- In4SSe3Te2 in R3m, #160, cell parameters taken from Sb4SSe3Te2: rVV10 computed energy gap 0.00 eV
- XA-type CoFe2Si, (001) plane strained biaxially by +1.5%: SCAN+rVV10 computed energy gap 0.00 eV
- As4Ga5Sb in R3m, #160, cell parameters taken from In5As4Sb: HSEsol computed energy gap 0.00 eV
- Zn6S5Se in C2/m: BEEF-vdW computed energy gap 0.00 eV
- Al2As4In3Sb in R3m, #160: DFT-HSE06 computed energy gap 0.16 eV
- Al2Ga5P3Sb4 in R3m, #160, +3% biaxial strain parallel to (0001), zero out-of-plane strain: DFT-r2SCAN computed energy gap 0.00 eV
- AlCu2GeLa2 in P-6m2, #187: HSEsol computed energy gap 0.00 eV
- LaSiZn in I4_1md, #109: DFT-PBEsol computed energy gap 0.00 eV
- SnS2 in I-42d: DFT-HSE06 computed energy gap 3.02 eV [experiment: SnS2 (hexagonal, P-3m1): band gap = 2.3 eV]
- ErFe2Si2 in I4/mmm, #139, (001) plane strained biaxially by -1%: MS-B86bl computed energy gap 0.00 eV
- CaO6PbW in P312, #149, cell parameters taken from SrPbWO6: HISS computed energy gap 3.46 eV
- CaPdBi2O6 in R3, on the lattice of SrPdBi2O6: DFT-PBEsol computed energy gap 1.01 eV